Computed values

| compound | system | theory | remark | Ni 2p3/2 CLS relative to the substrate component [eV] | initial-state Ni 2p3/2 chemical shift referenced to the substrate signal [eV] | final-state component of the Ni 2p3/2 CLS (referenced to the substrate line) [eV] |
|---|---|---|---|---|---|---|
| pristine NiSi(010) in the Pnma setting with b as the smallest lattice parameter | surface Ni atom (bonded to 4 Si, and to Cl of the adsorbate; 0.2 Å above the adsorbate-free surface's top heavy atom) beside reacted GaCl3 (split into Cl2Ga (on Ni and Si) and Cl (on Si)), adsorption density 0.89 nm⁻² | r2SCAN ΔSCF on r2SCAN+rVV10 geometries | its lab check passed, but had no case like this; the thin slab distorts; the surface is metastable, as it has a lower form; other products may be lower | -0.91 | -0.89 | -0.02 |